Calculated properties

r2SCAN+rVV10 predicts that initially bare Si(111), with adatoms and rest atoms (2×2), after adsorbing 1.3 H per nm² (1.53 nm² cell) (remark: this method missed its lab check on level shifts) has a vacuum-referenced valence-band maximum (VBM) of the slab of -4.59 eV and a lowest unoccupied state of the slab, referenced to the vacuum level of -4.35 eV.
r2SCAN+rVV10 predicts that the etch step (*O)SiF3 + H2(g) → *OH + SiHF3(g) (H2 breaking the last Si-O back bond; once the site has reacted with 1 HF) on low-quartz SiO2 (0001) surface covered with geminal silanols at 9.7 OH groups per nm² (periodic slab with a lateral area of 1.44 nm²) has a position of the slab's highest filled level prior to reaction, with the vacuum level set to zero of -8.18 eV, a LUMO level of the slab before the etch step (E_vac = 0) of -1.92 eV, a highest occupied energy level of the slab relative to vacuum after the reaction step and removal of any gaseous product of -8.14 eV and a position of the slab's lowest empty electronic level after the step and loss of any gaseous product (vacuum level set to zero) of -1.90 eV.